Computed values

compound & space group & system & functional & result \\
\hline
In2SbSe & P4/mmm & (210) surface & r2SCAN & surface energy 0.37 J m⁻² \\
ZrNbC2 & R-3m & interstitial O & r2SCAN & single-atom oxygen binding energy in the host -0.60 eV; excess volume of the cell with one added O atom over the pristine cell 10.0 Å³; net cell magnetic moment change ΔM for one added O atom 0.00 μ_B \\
Ba4Zr3TiO12 & I4mm & - & r2SCAN & total magnetic moment per atom 0.00 μB/atom \\
LuAgS2 & I41/amd & - & r²SCAN+rVV10 & theoretical density 6.99 g/cm^3; energy above the lowest-energy combination of other phases 19 meV atom⁻¹; crystal binding energy relative to isolated atoms 4.98 eV atom⁻¹ \\
MnRh6Zn5 & Cmmm & - & r2SCAN & minimum anti-site pair energy 0.06 eV \\
titanium manganese boride (TiMn$_2$B$_4$) & Immm, No. 71 & - & PBEsol & bulk modulus B$_0$ 266 GPa \\
yttrium gallium sulfide (Y$_9$Ga$_5$S$_{21}$) & P6$_3$, No. 173 & - & HSE06 & theoretical electronic band gap 2.40 eV \\
nickel zinc germanide (Ni$_{13}$ZnGe$_8$) & P3$_1$21, No. 152 & - & r2SCAN & formation enthalpy -0.26 eV atom⁻¹ \\